Calculated properties

wurtzite GaN, Zn dopant on a Ga site, charge 0, spin 1/2, about Cs symmetry, nucleus: Ga with 4 N at 1.93 to 1.96 Å, 5.0 Å from the atom with the most spin, mean of 2 alike; DD-PBE0 on HSE06 geometries (remark: the isotropic part lacks core polarization); gallium-69 contact hyperfine constant -24.0 MHz; Ga-69 dipolar hyperfine constant A$_{dip}$ (A∥ = A$_{iso}$ + 2A_dip) 3.23 MHz
β-Ga$_2$O$_3$ (space group C2/m, #12), P dopant on an O site, charge 0, spin 1/2, on the O site with 3 Ga at a mean 1.91 Å, about Cs symmetry, nucleus: Ga with 6 O at 1.94 to 2.08 Å, 4.51 Å from the atom with the most spin, mean of 2 alike; r2SCAN on HSE06 geometries (remark: this charge is never the stable one; the isotropic part lacks core polarization; in a test radical the isotropic part was over 25% off the all-electron value); gallium-69 contact hyperfine constant 21.9 MHz; Ga-69 dipolar hyperfine constant A$_{dip}$ (A∥ = A$_{iso}$ + 2A_dip) 2.00 MHz